[ωB97M(2)//PBE0-D3(BJ)] gas-phase reaction IrCp(vtms)(CO) → IrCp(CO) + SiMe3(vinyl), vtms: vinyltrimethylsilane (remark: not checked against measurements; a ground state's spin is unsure): bond dissociation enthalpy (BDE) at 298 K = 280.6 kJ mol⁻¹
[CCSD(T)//PBE0-D3(BJ)] gas-phase reaction InMe2(dmp) → InMe(dmp) + Me, dmp: 3-dimethylaminopropyl (remark: not checked against measurements): bond dissociation enthalpy (BDE) at 298 K = 276.0 kJ mol⁻¹
[ωB97M(2)//PBE0-D3(BJ)] gas-phase reaction SiH3(OSiH3) → SiH3 + OSiH3 (remark: not checked against measurements): bond dissociation enthalpy (BDE) at 298 K = 536.4 kJ mol⁻¹
[r2SCAN-D4//PBE0-D3(BJ)] gas-phase reaction RhCp(CO)(py) → RhCp(CO) + pyridine, py: pyridine (remark: not checked against measurements; the program warned about an electronic state; a ground state's spin is unsure): bond dissociation enthalpy (BDE) at 298 K = 158.3 kJ mol⁻¹
[ωB97M-V//PBE0-D3(BJ)] the gas-phase reaction Co(CO)3(NO) → Co(CO)3 + NO (remark: not checked against measurements; the functionals disagree widely; spin-contaminated): bond dissociation enthalpy (BDE) at 298 K = 151.4 kJ mol⁻¹, reaction free energy at 298 K and 1 bar = 100 kJ mol⁻¹, reaction free energy at 500 K and 1 bar = 65 kJ mol⁻¹, reaction free energy at 700 K and 1 bar = 29 kJ mol⁻¹
[CCSD(T)//PBE0-D3(BJ)] gas-phase reaction Ru(CO)4(CNMe) → Ru(CO)4 + CNMe, CNMe: methyl isocyanide: bond dissociation enthalpy (BDE) at 298 K = 155.0 kJ mol⁻¹
[ωB97M-V//PBE0-D3(BJ)] the gas-phase reaction Pt(OAc)2 → Pt(OAc) + OAc (remark: not checked against measurements): bond dissociation enthalpy (BDE) at 298 K = 457.2 kJ mol⁻¹, reaction free energy at 298 K and 1 bar = 390 kJ mol⁻¹, reaction free energy at 500 K and 1 bar = 344 kJ mol⁻¹, reaction free energy at 700 K and 1 bar = 299 kJ mol⁻¹
[CCSD(T)//PBE0-D3(BJ)] gas-phase reaction Zr(CH2Ph)(NMe2)3 → Zr(NMe2)3 + CH2Ph (remark: not checked against measurements): bond dissociation enthalpy (BDE) at 298 K = 281.1 kJ mol⁻¹
[r2SCAN-D4//PBE0-D3(BJ)] gas-phase reaction TeMeBr → TeMe + Br (remark: spin-orbit coupling is treated only roughly): bond dissociation enthalpy (BDE) at 298 K = 214.1 kJ mol⁻¹
[PBE0-D3(BJ)] the gas-phase reaction TaCpCl4 → TaCpCl3 + Cl: bond dissociation enthalpy (BDE) at 298 K = 323.4 kJ mol⁻¹, entropy of reaction at 298 K and 1 bar = 167 J/(mol K)
[ωB97M(2)//PBE0-D3(BJ)] the gas-phase reaction GeMe3(NHiPr) → GeMe3 + NHiPr (remark: not checked against measurements): bond dissociation enthalpy (BDE) at 298 K = 353.2 kJ mol⁻¹
[ωB97M(2)//PBE0-D3(BJ)] the gas-phase reaction VF4 → VF3 + F: bond dissociation enthalpy (BDE) at 298 K = 455.1 kJ mol⁻¹
[CCSD(T)//PBE0-D3(BJ)] gas-phase reaction SiMe3(SiMe3) → SiMe3 + SiMe3: bond dissociation enthalpy (BDE) at 298 K = 331.1 kJ mol⁻¹
[r2SCAN-D4//PBE0-D3(BJ)] gas-phase reaction NiCl2(thf) → NiCl2 + THF, thf: tetrahydrofuran (remark: this method missed its lab check): bond dissociation enthalpy (BDE) at 298 K = 93.7 kJ mol⁻¹
[r2SCAN-D4//PBE0-D3(BJ)] the gas-phase reaction ZrCl3(SMe) → ZrCl3 + SMe (remark: not checked against measurements): bond dissociation enthalpy (BDE) at 298 K = 343.7 kJ mol⁻¹
[r2SCAN-D4//PBE0-D3(BJ)] gas-phase reaction Zn(NMe2)(OiPr) → Zn(NMe2) + OiPr (remark: not checked against measurements): bond dissociation enthalpy (BDE) at 298 K = 341.8 kJ mol⁻¹
[CCSD(T)//PBE0-D3(BJ)] gas-phase reaction MoCl3(NH2)2 → MoCl2(NH2)2 + Cl: bond dissociation enthalpy (BDE) at 298 K = 281.5 kJ mol⁻¹
[PBE0-D3(BJ)] the gas-phase reaction ZrI3 → ZrI2 + I (remark: not checked against measurements; a ground state's spin is unsure): bond dissociation enthalpy (BDE) at 298 K = 356.2 kJ mol⁻¹, entropy of reaction at 298 K and 1 bar = 136 J/(mol K)
[ωB97M-V//PBE0-D3(BJ)] the gas-phase reaction CH3I → CH2I + H: bond dissociation enthalpy (BDE) at 298 K = 422.6 kJ mol⁻¹, reaction free energy at 298 K and 1 bar = 385 kJ mol⁻¹, reaction free energy at 500 K and 1 bar = 358 kJ mol⁻¹, reaction free energy at 700 K and 1 bar = 330 kJ mol⁻¹
[PBE0-D3(BJ)] the gas-phase reaction AlMe2(OiPr) → AlMe(OiPr) + Me (remark: not checked against measurements): bond dissociation enthalpy (BDE) at 298 K = 331.9 kJ mol⁻¹, entropy of reaction at 298 K and 1 bar = 152 J/(mol K)
[PBE0-D3(BJ)] the gas-phase reaction SiMe3(SiH3) → SiMe2(SiH3) + Me: bond dissociation enthalpy (BDE) at 298 K = 356.5 kJ mol⁻¹, entropy of reaction at 298 K and 1 bar = 173 J/(mol K)
[ωB97M-V//PBE0-D3(BJ)] gas-phase reaction WMeCl5 → WCl5 + Me (remark: spin-orbit coupling is treated only roughly): bond dissociation enthalpy (BDE) at 298 K = 84.8 kJ mol⁻¹, reaction free energy at 298 K and 1 bar = 39 kJ mol⁻¹, reaction free energy at 500 K and 1 bar = 8 kJ mol⁻¹, reaction free energy at 700 K and 1 bar = -22 kJ mol⁻¹
[ωB97M(2)//PBE0-D3(BJ)] gas-phase reaction Ru(PhEt)(C4H6) → Ru(C4H6) + PhEt, C4H6: butadiene, PhEt: ethylbenzene (remark: not checked against measurements; far from the other functionals): bond dissociation enthalpy (BDE) at 298 K = 359.4 kJ mol⁻¹
[PBE0-D3(BJ)] gas-phase reaction TeMe(SMe) → TeMe + SMe (remark: not checked against measurements; spin-orbit coupling is treated only roughly): bond dissociation enthalpy (BDE) at 298 K = 210.4 kJ mol⁻¹, entropy of reaction at 298 K and 1 bar = 143 J/(mol K)